Computed values

Compound, Functional, "Calculated direct gap Eg,dir [eV]"
chernovite (yttrium arsenate), HSE06@PBE, 5.841